Computed values

- Ti$_{2}$B$_{2}$C (P6$_{3}$/mmc, #194): r2SCAN meta-GGA resistivity at 300 K of a square wire 8 nm wide in r2SCAN 27.3 μΩ cm
- Cu$_{2}$CdGeSe$_{2}$S$_{2}$ (C2, #5): HSE06 hybrid DFT computed least direct gap 1.27 eV, density 5.11 g/cm³, energy above competing phases 4 meV/atom